DFT results

baddeleyite-type hafnia, W–vacancy defect pair (W_Hf–V_Hf), charge -3, spin 1/2, about C1 symmetry, nucleus: O with 1 W at 1.85 Å and 1 Hf at 2.01 Å, 1.85 Å from the atom with the most spin by r²SCAN on HSE06 geometries (remark: the sign means little, as η is near 1) -> quadrupole coupling eQVzz/h of ¹⁷O 2.65 MHz